Simulation summary

Compound  Space group  Method  Result
Sr2MgIr4Sb3  P-4m2  DFT (r2SCAN)  Sr-4d N(E_F) per eV per Sr atom 0.55; Ir-5d N(E_F) per eV per Ir atom 0.70; Sb-5s N(E_F) per eV per Sb atom 0.029; Sb-5p N(E_F) per eV per Sb atom 0.60
Co-Ni-Be compound CoNi2Be3  #65  DFT (r2SCAN)  density of states at the Fermi level 0.22 per eV per atom
RhIrGe2  P21/m  DFT (r2SCAN)  unscreened free-carrier plasma energy ħω_p 4.61 eV; smallest eigenvalue of the unscreened plasma frequency tensor 2.89 eV; position of the lowest plasmon resonance 20.86 eV; opaque-surface solar absorptance α_sol 51 %; daylight transmittance of a 10 nm film 27 %; width of the photon-energy range with hyperbolic dispersion 0.24 eV
LiInSi2O6 clinopyroxene  -  DFT (r2SCAN)  electron effective mass along the a axis 0.45 m0; effective mass of electrons along the crystallographic b axis 0.47 m0; electron effective mass perpendicular to the ab plane 0.52 m0